Compound  Symmetry  System  Functional  Remark  Result
orthorhombic perovskite BaTiO3  -  arsenic incorporated on the oxygen sublattice (next to 2 Ti), 1 in 24  HSE  doubtful: the cells may differ in a second way, such as a distortion that only some of them made, so their differences needn't come from the stated change  unit-cell edge length a 4.042 Å; unit cell dimension b 5.802 Å; lattice constant c 5.890 Å
SrCaRuGa  No. 6  -  PET-OMAD-S (machine-learned potential)  -  atomic volume 30.2 Å^3/atom
Al3PAs2  No. 119  neutral phosphorus self-interstitial, 30-atom cell  r²SCAN  -  max. displacement of host atoms 1.226 Å
hexagonal KLiSO4  -  nitrogen incorporated on the oxygen sublattice (2-fold site), 1 in 24  HSE03  -  total magnetic moment per cell 1 μB; largest local spin magnetic moment μ_spin 0.518 μB
Ca2CoO3  No. 71  -  GGA-PBEsol  -  unit-cell edge length a 3.284 Å; unit cell dimension b 3.597 Å; theoretical density 4.359 g/cc; average nearest-neighbor distance 2.011 Å; mean separation ⟨d⟩ between cobalt and its 4 closest neighbors 1.861 Å
Cs2Rb2HgBi2  R-3m  (11-20) surface, 6.4 Å film  GGA-PBEsol  -  conduction band minimum below the vacuum level 1.64 eV
ordered Ga0.2Al0.8N(100) surface  No. 82  13.9 Å film  LAK  -  conduction band minimum below the vacuum level 4.62 eV
VMo2  Cmcm  (110) surface, 12.0 Å film  r²SCAN  -  average nearest-neighbor distance 2.545 Å; film thickness measured between the outermost atomic centers 11.08 Å; minimum interatomic distance 2.332 Å
CaRhPtGa2  No. 129  -  GGA-PBEsol  -  B_0 117 GPa
ordered Cd0.75Hg0.25S(010) surface  No. 31  14.3 Å film  PET-OMAD-S (machine-learned potential)  -  surface energy per unit area 0.30 J m⁻²
KHfBr2Cl  No. 63  -  GGA-PBEsol  -  atomic volume 27.9 Å^3/atom
Ti4CuAg5  Amm2  -  HSE  doubtful: the cell and its end members may not have kept one structure  mixing enthalpy with respect to I4/mmm Ti2Cu3 and I4/mmm Ti2Ag3 27.18 meV per atom